Simulation summary

Q: What does DD-RSH-CAM give for Se_{N} in silicon carbodiimide nitride (space group Aea2) (at the 8b Wyckoff position with 1 C nearest neighbours, average distance 1.21 Å)?
A: The distance between Se and its nearest neighbor C in the +1 charge state is 1.77 angstrom, the off-center displacement of Se (charge state +1) is 0.93 angstrom, the distance between Se and its nearest neighbor C in the 0 charge state is 1.89 angstrom, the off-center displacement of Se (charge state 0) is 0.80 angstrom, the distance between Se and its nearest neighbor Si in the -1 charge state is 2.13 angstrom and the off-center displacement of Se (charge state -1) is 0.90 angstrom.